Simulation summary

Crystal; Symmetry; Method; Remark; Energy relative to the P-62m ordering [meV atom⁻¹]
NbMoC2; P-6m2, hexagonal; HSE; doubtful: it includes the strain energy of another functional's geometry; -16.34